We ran HSE06 on As substituting for S (next to 3 Sc and 3 Y) in YSc3C2S2 (space group P3m1) (12.5% As doping) and found that its theoretical electronic gap between occupied and empty levels is 0.000 eV.
When Bi4CN35 (space group P1) is calculated with HSE06+D3(BJ), the theoretical electronic gap between occupied and empty levels is 1.667 eV and the largest on-site spin moment is 0.249 Bohr magnetons.
When a neutral Al interstitial in Al7P5As2 (space group R3m) (56-site supercell) is calculated with LDA, the theoretical electronic gap between occupied and empty levels is 0.000 eV.
We ran TASK on Re substituting for Bi in Bi2Ge3O9 (space group P63/m) (1/4 substitution) and found that its theoretical electronic gap between occupied and empty levels is 1.522 eV.
We ran HSE06 on a neutral Ga vacancy (site 4 of 6) in Ga6P3AsSb2 (space group P3m1) (36-atom cell) (remark: doubtful: the moment doesn't fit the electron count, so bands are partly filled on this k-mesh) and found that its theoretical electronic gap between occupied and empty levels is 0.000 eV, its total spin magnetic moment of the cell is 1.999 Bohr magnetons and its largest on-site spin moment is 0.186 Bohr magnetons.
When a neutral vacant S site in ordered KNaS0.5Se0.5 (space group P4mm) (48-site supercell) is calculated with DD-r2SCANH, the theoretical electronic gap between occupied and empty levels is 2.417 eV.
We ran PBEsol on S substituting for As in AgIn3As2Se2 (space group P-4m2) (1/8 substitution) and found that its theoretical electronic gap between occupied and empty levels is 0.000 eV.
When a neutral vacant Ga site in ordered GaAs0.75Sb0.25 (space group I-42m) (40-site supercell) is calculated with PBEsol, the theoretical electronic gap between occupied and empty levels is 0.000 eV.
We ran HSE06+D3(BJ) on Te substituting for Se (3-fold site) in TiSe5 (space group Cmcm) (10% Te doping) (remark: doubtful: the k-points may have missed a band edge, or a crossing of bands) and found that its theoretical electronic gap between occupied and empty levels is 0.072 eV.
When P substituting for S in LaSF (space group P4/nmm) (1 in 8) is calculated with r2SCAN+D3(BJ)-ATM, the theoretical electronic gap between occupied and empty levels is 0.589 eV.
When Sn substituting for In (site 1 of 7) in In7As2Sb5 (space group P1) (1/14 substitution) is calculated with HSE06, the theoretical electronic gap between occupied and empty levels is 0.000 eV.
When Br substituting for Se (next to 1 Mo and 2 Re) in a sheet of TaMoReSe6 (1/18 substitution) is calculated with r2SCAN, the theoretical electronic gap between occupied and empty levels is 0.348 eV.
When Si substituting for Al in Mn2CoAl (space group F-43m) (1 in 8) is calculated with PBEsol (remark: doubtful), the theoretical electronic gap between occupied and empty levels is 0.000 eV.
When As substituting for S (site 1 of 2) in SrB2S4 (space group P2/m) (1/16 substitution) is calculated with DD-PBE0, the theoretical electronic gap between occupied and empty levels is 1.660 eV, the total spin magnetic moment of the cell is 1 Bohr magnetons and the largest on-site spin moment is 0.353 Bohr magnetons.
When ordered InAs0.875Sb0.125 (space group R3) is calculated with HSE06, the theoretical electronic gap between occupied and empty levels is 0.027 eV.
When Cl substituting for Te (next to 3 As and 3 Sn) in Sn2As2Te5 (space group P-3m1) (1 in 20) is calculated with LDA, the theoretical electronic gap between occupied and empty levels is 0.000 eV.
When Cu substituting for Bi (7-fold site) in bismuth orthoniobate (space group P-1) (1/4 substitution) is calculated with PBEsol, the theoretical electronic gap between occupied and empty levels is 0.854 eV.
When Ge substituting for Ga in KGaPo2 (space group I4/mcm) (1/8 substitution) is calculated with LDA, the theoretical electronic gap between occupied and empty levels is 0.000 eV.
We ran MS2 on Ta on a lattice site (site 2 of 2) in ST12 germanium (8.33% Ta doping) and found that its theoretical electronic gap between occupied and empty levels is 0.000 eV.
When Tl substituting for In in chalcopyrite copper indium disulfide (space group I-42d) (25% Tl doping) is calculated with MS0, the theoretical electronic gap between occupied and empty levels is 0.000 eV.
We ran LDA+U on Cs substituting for Rb in RbUO3 (space group Pm-3m) (1/8 substitution) and found that its theoretical electronic gap between occupied and empty levels is 2.830 eV.
When neutral Zn on the Sc site (site 3 of 3) in Sc6ZnGeN8 (space group P-42m) (32-site supercell) is calculated with HSE06, the theoretical electronic gap between occupied and empty levels is 0.000 eV.
When Sb substituting for Sn (next to 1 Ge and 3 Si) in SnGe3Si3 (space group R3m) (16.7% Sb doping) is calculated with GFN1-xTB (tight binding), the theoretical electronic gap between occupied and empty levels is 0.000 eV.
We ran r2SCAN+rVV10 on As substituting for Se in ordered WS0.5Se0.5Te (space group P3m1) (1/4 substitution) and found that its theoretical electronic gap between occupied and empty levels is 0.000 eV.
When a neutral In vacancy in In2Ga3As5 (space group Cm) (30-atom cell) is calculated with optB88-vdW, the theoretical electronic gap between occupied and empty levels is 0.000 eV.
When S substituting for Sb (site 1 of 6) in In3Ga4AsSb6 (space group Cm) (1 in 18) is calculated with LDA, the theoretical electronic gap between occupied and empty levels is 0.000 eV.
We ran GW (G₀W₀@r2SCAN) on a neutral H interstitial in Ca5CoO6 (space group C2/m) (36-site supercell) and found that its theoretical electronic gap between occupied and empty levels is 2.122 eV.
When a neutral O interstitial in MgSnO2 (space group Aem2) (32-site supercell) is calculated with HSE06+D3(BJ), the theoretical electronic gap between occupied and empty levels is 0.726 eV.
We ran PBEsol on a neutral vacant Si site (site 3 of 7) in Sn5Si7 (space group Pmm2) (24-site supercell) and found that its theoretical electronic gap between occupied and empty levels is 0.000 eV.
We ran PBEsol on Tl substituting for Cd (site 3 of 4) in ordered Cd0.875Zn0.125S (space group Imm2) (1/14 substitution) and found that its theoretical electronic gap between occupied and empty levels is 0.000 eV.
When C substituting for N (site 2 of 5) in GaAl5N5P (space group Cm) (1 in 15) is calculated with DSH, the theoretical electronic gap between occupied and empty levels is 0.000 eV.
We ran HSE06 on RuGaF6 (space group R-3) and found that its theoretical electronic gap between occupied and empty levels is 2.799 eV and its largest on-site spin moment is 0.749 Bohr magnetons.